{"compound": "Os7Mn2", "space_group": "P-3m1", "method": "DFT-r2SCAN", "density [g cm⁻³]": 19.22, "energy relative to competing phases [meV atom⁻¹]": 305, "E_coh per atom [eV/atom]": 6.78, "DOS(EF) [per eV per atom]": 0.64}
{"compound": "cubic PTO", "space_group": "Pm-3m", "method": "DFT-r2SCAN", "density [g cm⁻³]": 8.26, "energy relative to competing phases [meV atom⁻¹]": 30, "E_coh per atom [eV/atom]": 5.72, "experimental value": "PbTiO3 (P4mm): density 7.94 g/cm³"}
{"compound": "CsPt2Se3", "space_group": "R-3m", "method": "r2SCAN+rVV10", "density [g cm⁻³]": 7.55, "energy relative to competing phases [meV atom⁻¹]": -33, "E_coh per atom [eV/atom]": 4.28}
{"compound": "SnIn2Te", "space_group": "I-42d", "method": "vdW-DF3-opt2", "density [g cm⁻³]": 5.36, "energy relative to competing phases [meV atom⁻¹]": 67, "DOS(EF) [per eV per atom]": 0.01}